DFT results

According to DFT (LDA), In3Bi3TeSe5 in Cm (remark: doubtful: it includes the strain energy of another functional's geometry) has an excess enthalpy over a mechanical mixture of R3m InBiTe$_{2}$ and R3m InBiSe$_{2}$ of 8.788 meV atom⁻¹.